Calculated properties

Q: What does HSE06 give for LaBiAl2O6 (space group Imm2) (-3% uniaxial strain along [100])?
A: The longest distance from Bi to its first shell of neighbours is 3.030 Å and the mean transverse strain is 0.619 %.

Task: estimate the r2SCAN result for NiBi2 (space group C2/m) (at 0.5 GPa).
Answer: longest distance from Bi to its first shell of neighbours 2.914 Å and change in volume -1.152 %

Task: estimate the r2SCAN+D3(BJ) result for BaBi2O4 (space group C2/m) (at 4.5 GPa).
Answer: longest distance from Bi to its first shell of neighbours 2.301 Å and change in volume -10.56 %